DFT results

| crystal | space group | case | theory | remark | result |
|---|---|---|---|---|---|
| ordered Ga0.5Al0.5Sb | P-4m2, tetragonal | point defect Pt_Al, ordered structure, atoms exchanged with the bulk elements | DFT-HSE06 | a hybrid suits this metal reservoir poorly; not checked against measurements | formation energy with Fermi level in mid gap 1.29 eV; most stable charge with Fermi level in mid gap -1 e; formation energy with Fermi level at valence band top (charge +1) 1.18 eV; formation energy with Fermi level at valence band top (charge 0) 1.40 eV; formation energy with Fermi level at valence band top (charge -1) 1.84 eV; formation energy with Fermi level at valence band top (charge -2) 2.78 eV |
| tungsten (110) (clean starting surface, added hydrogen coverage 4.7 nm⁻²) | - | recoil ejection of WH from the surface, kick along the outward normal to the entire WH group with the ligands it shares with neighbours, 10 W–W, 1 W–H and 2 H–W surface bonds, W 1.11 Å beneath the top atom, cell area 0.85 nm², 0 K | DFT-r2SCAN | this method missed its lab check on differences between elements' cohesive energies | frozen-atom removal energy (to take neutral WH far away with every atom frozen) 10.76 eV |
| Ge at the Σ13 (31-40)[0001] symmetric tilt grain boundary in hcp Ru | - | 1 solute atom per 0.83 nm² | DFT-PBEsol | only its sign in r2SCAN was checked against measurements | Rice-Wang change in the work of separation per solute atom (negative if embrittling) (solute left where the cleavage finds it) -0.98 eV |
| gas-phase dissociation Mo(NtBu)2(NMe2)⁺ → Mo(NtBu)2 + NMe2⁺ (rearranged) | - | - | ωB97M-V//ωB97X-D3(BJ) | not checked against measurements; a ground state's spin is unsure | dissociation energy at 0 K 2.91 eV |
| interstitial H in non-crystalline In-Zn oxide of metal ratio In:Zn = 1:5 | - | - | HISS + transition-state theory with r²SCAN prefactors | a learned potential made the glass; the activation energy is too high, to judge by measurements | standard deviation over samples of the activation energy of the defect's diffusivity (charge +1, 100 to 400 °C) 0.20 eV |
| single Zn atom adsorbed on clean TiC(100) | - | - | rev-vdW-DF2 | the same calculation in r2SCAN+rVV10 missed its lab check on metal adatoms | adsorption energy from the free atom (negative if bound) -0.345 eV |
| amorphous InGaZnO4 with a low mass density of 5.53 g cm⁻³ | - | Zn atom (neighbours O at 1.89 and 1.92 Å; nearest metal Zn at 2.45 Å; 2.24 Å from the defect) with the most spin in its sphere at an O vacancy holding one H (charge 0; as H on metal; the missing O was bonded to 1 In and 2 Zn; nearest metals Zn at 1.5 Å, Zn at 2.2 Å, In at 2.3 Å, Ga at 3.0 Å and Zn at 3.4 Å) | HSE06 on r²SCAN geometries | not checked against measurements; a learned potential made the glass; it may ionize in a larger cell; the isotropic part lacks core polarization; this form is never the stable one in HSE06 | isotropic ⁶⁷Zn hyperfine coupling 462 MHz; principal ⁶⁷Zn hyperfine value (smallest in size) 450 MHz; principal ⁶⁷Zn hyperfine value (middle in size) 453 MHz; principal ⁶⁷Zn hyperfine value (largest in size) 483 MHz |
| gas-phase dissociative electron attachment e⁻ + AsCl2(OiPr) → AsCl2 + OiPr⁻ | - | - | r²SCAN-D4//ωB97X-D3(BJ) | not checked against measurements | thermochemical threshold energy at 0 K 1.40 eV |